Simulation summary

compound & system & theory & remark & net spin on the atom (in its Voronoi cell) [electrons] & net s spin on the atom (in its PAW sphere) [electrons] & net p spin on the atom (in its PAW sphere) [electrons] \\
\hline
Si & tin–carbon defect pair (Sn_Si–C_i), charge -1, spin 1/2, about Cs symmetry, nucleus: Si with 3 Si at 2.34 to 2.37 Å and 1 Sn at 2.63 Å, 5.78 Å from the atom with the most spin & hybrid DFT (HSE06) & probably depends on the cell's size & 0.060 & 0.010 & 0.020 \\